| compound | symmetry | case | method | remark | surface energy γ [J m-2] |
|---|---|---|---|---|---|
| hexagonal ZnGaAsPo | P6_3mc | (21-30) surface plane | r2SCAN meta-GGA | - | 0.3 |
| rhombohedral Mn2Fe2Co | R-3m | (11-26) surface plane | r2SCAN meta-GGA | - | 2.1 |
| triclinic Rb3K11(Se3)(PO4)4 | P1 | (1-12) surface plane | r2SCAN meta-GGA | perhaps lowered by a distortion | 0.3 |
| trigonal Li2Mg3VMo6N12 | P-31m | (10-13) surface plane | r2SCAN meta-GGA | - | 2.6 |
| tetragonal BaCdInBi2 | I-4m2 | (001) surface plane | r2SCAN+rVV10 | - | 0.5 |
| orthorhombic RuOs2O6 | Pbcn | (310) surface plane | r2SCAN meta-GGA | - | 1.5 |
| tetragonal BaMnSb2 | I4/mmm | (001) surface plane | r2SCAN meta-GGA | - | 0.8 |
| LuRu | Pm-3m | (211) surface | r2SCAN meta-GGA | - | 2.0 |